Hg2Zn3S5 (space group Cm), neutral S vacancy (site 3 of 5), 30-atom cell, from the pure elements / r²SCAN / E_f: 4.13 eV
tetragonal TiWAl6 (space group P4/mmm), neutral C at an interstitial site, vs. pure elements, 32 atoms/cell / LDA (remark: doubtful: it includes the strain energy of another functional's geometry) / E_f: 0.84 eV
orthorhombic ordered Hf0.5Ti0.5Si2 (space group F222), neutral Si-site vacancy (14-fold site), vs. pure elements, 36 atoms/cell / SevenNet-l3i5 (machine-learned potential) / E_f: 1.55 eV
monoclinic ordered Ta0.75Nb0.25S2 (space group C2/m), neutral S-site vacancy (site 1 of 4), vs. pure elements, 24 atoms/cell / PET-MAD-S 1.6 (machine-learned potential) (remark: doubtful: it includes the strain energy of another functional's geometry) / E_f: 3.50 eV
CsAuBr3 perovskite (space group I4/mmm), neutral Cs vacancy, 30-atom cell, from the pure elements / LDA / E_f: 5.02 eV
monoclinic Ge2N2O (space group Cm), neutral O-site vacancy, vs. pure elements, 30 atoms/cell / MACE-MPA-0 (machine-learned potential) / E_f: 3.65 eV
trigonal Ni2CuInSb (space group P3m1), neutral In on the Sb site, vs. pure elements, 30 atoms/cell / LDA (remark: doubtful: it includes the strain energy of another functional's geometry) / E_f: 0.08 eV
low quartz (silica), neutral O-site vacancy, O-rich case, periodic cell with 27 atoms / GGA-PBEsol / E_f: 5.41 eV